{"formula": "Lu5Si3O", "sg": "Fmmm, no. 69", "case": "V_{Lu}^{0} defect (17-fold site), 36-site supercell", "xc": "PBEsol", "density of states within about 0.4 eV of the Fermi energy [states/eV per atom]": 0.528}
{"formula": "Hf4FeGa", "sg": "P4/mcc, no. 124", "case": "Pb_{Ga} defect, on 1 of 4 sublattice sites", "xc": "r²SCAN", "a-axis length [Å]": 6.483, "lattice parameter c [Å]": 5.597, "avg. dopant–NN distance (10 neighbors) [Å]": 2.963, "relative change in volume per atom [%]": 2.582}
{"formula": "PtPd2Ag3", "sg": "P-3m1, no. 164", "xc": "SOGGA", "elastic constant C44 [GPa]": 44.93, "Voigt-Reuss-Hill Poisson ratio ν_VRH": 0.362}
{"formula": "V5W2Cr", "sg": "I4/mmm", "xc": "MACE-MPA-0 (machine-learned potential)", "wavenumber of the lowest-lying optical phonon at the Brillouin zone centre (negative if imaginary) [cm-1]": 145.7}